Crystal & Symmetry & Theory & Result \\
\hline
Zn3GaAl12 & P4/mmm & r²SCAN & mean Bader charge (Zn) -0.62 e; mean Bader charge (Ga) -0.89 e; mean Bader charge (Al) 0.23 e \\
CoMg5O6 & C2/m & r2SCAN+U & largest spin moment within a sphere 2.61 μB \\